DFT results

Within r²SCAN+rVV10, the etch step (*O)(*Si)(*SiH)SiH + H2O2(g) → (*O)(*SiH)SiH(OH) + *Si(OH) (H2O2 breaking the Si-Si back bond; O inserted in one of its back bonds) on H-terminated Si(100)-(2×1), one H per dimer atom (cell area 1.18 nm²) is found to have a zero-point correction to the reaction energy (from the separated reactants to the product) of 0.07 eV.